Calculated properties

Compound; Symmetry; Theory; Result
AlCr₂VO₆; R3; r2SCAN+U shifted to the HSE06 gap; "direct absorption onset at α = 1 μm⁻¹ 3.14 eV; calculated absorption onset relative to the band gap 0.05 eV; direct absorption onset at α = 10 μm⁻¹ 4.12 eV; direct-transition absorption coefficient α(589 nm) 0.00 per μm; photovoltaic efficiency limit of a 0.5 μm film from direct optical transitions 2.0 %"
C₁₇H₁₀F₅FeNO; P2₁; HSE; "calculated minimum direct band gap 3.26 eV; calculated band gap including spin-orbit coupling 3.22 eV"
Sc4RhGa3; P4/mmm; r²SCAN; DOS(E_F) 0.44 per eV per atom
La₂MgPt₂; P4/mbm; r²SCAN; "La 5d PDOS at E_F (states/eV/La atom) 0.99; La 4f PDOS at E_F (states/eV/La atom) 0.10; Pt 5d PDOS at E_F (states/eV/Pt atom) 0.14"